Sr4PbTe5 (I4/m), light: 638, lifetime: 1, gap: HSE06, bands: semilocal by AMSET (on r²SCAN's bands) => electron mobility (μe) of the cell's absorber 30.6 cm²/Vs, μh in the photovoltaic cell 8.9 cm²/Vs
ZnGaAlAs2Se (P3m1), light: 638, lifetime: 1, gap: HSE06, bands: semilocal by AMSET (on r²SCAN's bands) => electron mobility (μe) of the cell's absorber 1407.1 cm²/Vs, μh in the photovoltaic cell 122.3 cm²/Vs
Li2AgAsS4 (I-4), light: 520, lifetime: 1, gap: HSE06, bands: semilocal, shift: -0.45 by AMSET (on r²SCAN's bands) (remark: with an input set by hand) => electron mobility (μe) of the cell's absorber 13.6 cm²/Vs, μh in the photovoltaic cell 8.6 cm²/Vs